A thin film exposing the (001) face of ordered Mg₀.₅Zn₀.₅O (≈9-Å-thick layer, film plane {100} in the underlying cubic frame, outermost Zn exchanged for Sn) was studied in vdW-DF2, where its computed direct band gap equals 2.345 eV.
Within AM05, a Fe-on-Cd substitution (Fe_{Cd}) (site 2 of 2) in AlCd₂AgTe₄ in #38 (Fe doping level: 25%) is found to have a net spin magnetisation per cell of 3.945 μB and a max. atomic spin moment m_s of 3.186 μB.
Within PBE, the (110) surface of Mg3Zn2O5 in I4/mmm (4.3 Å film) is found to have an E_vac − E_VBM of 5.11 eV.
Within RPBE, monoclinic Cr3Se4 in C2/m is found to have a D(E) averaged from about 0.2 eV below to about 0.2 eV above E_F of 0.290 states/eV per atom, a spin polarisation near the Fermi level of 99.61 % and a max. atomic spin moment m_s of 3.463 μB. Experiment gives it an ordered moment of 4 μB (for Cr, 4.2 K, Cr I site).